Computed values

[PW91] CsTiBr₃ (P6₃/mmc, #194), +3% biaxial strain in (0001), no Poisson relaxation: DOS near EF (about ±0.2 eV) = 0.573 states/eV per atom, spin polarization near EF = 81.13 %